First-principles data

Q: What does LDA give for Hf2PtS6 [P-3m1, #164]?
A: The conduction-band effective mass is 0.54 m0.

Q: What does LDA give for Rb2SeCl4I2 [I4/m, #87] (remark: doubtful: it includes the strain energy of another functional's geometry)?
A: The ΔHf is -1.2 eV/atom.

Q: What does HSE give for LuPd [Cmcm, #63]?
A: The electronic DOS in a window of about ±0.2 eV centered on the Fermi energy is 0.481 states/eV per atom and the mean magnitude of the group velocity on the Fermi surface is 6.266 10⁵ m/s.

Q: What does PET-OMat-S (machine-learned potential) give for Mg2CuGa3 [Pmm2] (remark: without LO-TO splitting)?
A: The highest Γ-point phonon frequency is 240 1/cm.